Calculated properties

PBEsol ΔSCF on r2SCAN+rVV10 geometries gives a surface O atom (bonded to 2 Zr, and to Hf of the adsorbate; 0.7 Å below the adsorbate-free surface's top heavy atom) beside the adsorbed product of the step O-Hf(C5H5)(NMe2)2* + H2O → O-Hf(C5H5)(NMe2)(OH)* + HNMe2 (earlier: HfCp(NMe2)3 binds at O-H and loses NMe2 as HNMe2) on hydroxylated m-ZrO2(001) slab with 7.5 bridge-bonded OH per nm² of surface (adsorbate coverage of 0.93 per nm²) (remark: its lab check passed, but had no case like this; the product may have lower forms) a core-level O 1s binding energy (from the vacuum level of the adsorbate-free surface, calibrated to one measured line) of 534.77 eV and a core-level O 1s binding-energy shift (relative to the substrate's own line) of -0.36 eV.

LAK on r2SCAN geometries predicts that a Zn atom (bonded to 4 O; 3.86 Å from the defect) at interstitial H (charge -1; as a hydroxyl; nearest metals Zn at 2.5 Å, Zn at 2.6 Å, Zn at 2.6 Å, Zn at 2.7 Å and In at 2.7 Å) in a-In-Zn-O (cation ratio In:Zn = 1:5) (remark: such values missed their lab check; a learned potential made the glass; it may ionize in a larger cell; metals trap two of the electrons, and in HSE06 such forms are almost never as stable as charge +1; includes a lasting rearrangement of the glass) has a quadrupole coupling C_Q of ⁶⁷Zn of -8.2 MHz.